Calculated properties

Compound  Symmetry  System  Method  Remark  Formation energy [eV]
Li2InAlSe4  I-42m  neutral In vacancy, 40-atom cell, from the pure elements  r2SCAN+D3(BJ)  doubtful: it includes the strain energy of another functional's geometry  5.0